First-principles data

At the strained cells' stresses (r²SCAN+rVV10) level, tetragonal ordered Cd0.2Zn0.8Se in I-4, tetragonal (temperature: 900, bands: hse06, carriers: electrons, doping: 19) shows a longitudinal elastic stiffness given to AMSET of 99 GPa.
According to strained cells' stresses (r²SCAN), Cu3Mg2SbO6 in R-3c has a longitudinal elastic stiffness given to AMSET of 204 GPa.
At the strained cells' stresses (r²SCAN+rVV10) level, orthorhombic GaCl2 (gallium chloride) in Pnna, orthorhombic shows a longitudinal elastic stiffness given to AMSET of 27 GPa.
According to strained cells' stresses (r²SCAN), orthorhombic ordered Mg0.5Zn0.5S in Pna21, orthorhombic (temperature: 900, bands: hse06, carriers: electrons, doping: 19) has a longitudinal elastic stiffness given to AMSET of 103 GPa.
At the strained cells' stresses (r²SCAN+rVV10) level, CaPb3Te4 in Cmmm shows a longitudinal elastic stiffness given to AMSET of 79 GPa.
At the strained cells' stresses (r²SCAN+rVV10) level, tetragonal ordered Mg0.5Zn0.5Se in P-4m2, tetragonal shows a longitudinal elastic stiffness given to AMSET of 87 GPa.
According to strained cells' stresses (r²SCAN), SrZrO3 in Pnma has a longitudinal elastic stiffness given to AMSET of 279 GPa.
According to strained cells' stresses (r²SCAN), chalcopyrite CuGaTe2 in I-42d has a longitudinal elastic stiffness given to AMSET of 92 GPa.
According to strained cells' stresses (r²SCAN), monoclinic Cu2CdSiTe2Se2 in C2, monoclinic (temperature: 300, bands: hse06, carriers: holes, doping: 19) has a longitudinal elastic stiffness given to AMSET of 93 GPa.
At the strained cells' stresses (r²SCAN) level, tetragonal ordered Mg0.25Zn0.75Te in I-42m, tetragonal shows a longitudinal elastic stiffness given to AMSET of 74 GPa.
According to strained cells' stresses (r²SCAN), tetragonal Ag2CdGeSe4 in I-4, tetragonal (temperature: 600, bands: hse06, carriers: electrons, doping: 19) has a longitudinal elastic stiffness given to AMSET of 68 GPa.
According to strained cells' stresses (r²SCAN+rVV10), hexagonal K3P (potassium phosphide) in P63/mmc, hexagonal has a longitudinal elastic stiffness given to AMSET of 28 GPa.
At the strained cells' stresses (r²SCAN+rVV10) level, Y2Se3 in Fddd shows a longitudinal elastic stiffness given to AMSET of 85 GPa.
According to strained cells' stresses (r²SCAN+rVV10), Ga2GeTe in I-42d (temperature: 300, carriers: electrons, doping: 19) has a longitudinal elastic stiffness given to AMSET of 101 GPa.
According to strained cells' stresses (r²SCAN+rVV10), SrSnS3 in Pnma has a longitudinal elastic stiffness given to AMSET of 104 GPa.
At the strained cells' stresses (r²SCAN) level, rhombohedral Lu6MoO12 (temperature: 900, bands: hse06, carriers: electrons, doping: 19) shows a longitudinal elastic stiffness given to AMSET of 261 GPa.
According to strained cells' stresses (r²SCAN+rVV10), trigonal ordered Mg0.2Zn0.8Se in P3m1, trigonal has a longitudinal elastic stiffness given to AMSET of 97 GPa.
At the strained cells' stresses (r²SCAN) level, tetradymite-type Sb2Te2S in R-3m, rhombohedral (temperature: 600, bands: hse06, carriers: holes, doping: 19) shows a longitudinal elastic stiffness given to AMSET of 41 GPa.
According to strained cells' stresses (r²SCAN), monoclinic TlBrF in Pm, monoclinic has a longitudinal elastic stiffness given to AMSET of 28 GPa.
According to strained cells' stresses (r²SCAN+rVV10), tetragonal HgBeTe2 (mercury beryllium telluride) in I-42d, tetragonal has a longitudinal elastic stiffness given to AMSET of 85 GPa.
At the strained cells' stresses (r²SCAN) level, chalcopyrite CuBSe2 shows a longitudinal elastic stiffness given to AMSET of 170 GPa.
At the strained cells' stresses (r²SCAN+rVV10) level, monoclinic Ge2TeS2 in Cc, monoclinic shows a longitudinal elastic stiffness given to AMSET of 14 GPa.
At the strained cells' stresses (r²SCAN+rVV10) level, GaAlSb2 in P-4m2 shows a longitudinal elastic stiffness given to AMSET of 101 GPa.
According to strained cells' stresses (r²SCAN+rVV10), tetragonal MgGeP2 in I-42d, tetragonal has a longitudinal elastic stiffness given to AMSET of 119 GPa.
At the strained cells' stresses (r²SCAN+rVV10) level, rhombohedral ordered Cd0.5Zn0.5Se0.5S0.5 in R3m, rhombohedral shows a longitudinal elastic stiffness given to AMSET of 93 GPa.
At the strained cells' stresses (r²SCAN) level, orthorhombic ZnGaON in Pmc21, orthorhombic shows a longitudinal elastic stiffness given to AMSET of 249 GPa.
At the strained cells' stresses (r²SCAN) level, chalcopyrite LiInSe2 shows a longitudinal elastic stiffness given to AMSET of 54 GPa.
At the strained cells' stresses (r²SCAN+rVV10) level, trigonal La2GeCl2 in P-3m1, trigonal shows a longitudinal elastic stiffness given to AMSET of 68 GPa.
At the strained cells' stresses (r²SCAN+rVV10) level, tetragonal ordered Mg0.4Cd0.6Te0.2S0.8 in I-4m2, tetragonal shows a longitudinal elastic stiffness given to AMSET of 78 GPa.
At the strained cells' stresses (r²SCAN) level, K2UO4 in I4/mmm shows a longitudinal elastic stiffness given to AMSET of 108 GPa.
According to strained cells' stresses (r²SCAN), BaPo in Fm-3m has a longitudinal elastic stiffness given to AMSET of 49 GPa.
According to strained cells' stresses (r²SCAN), Sr3GeBr2 in Immm has a longitudinal elastic stiffness given to AMSET of 47 GPa.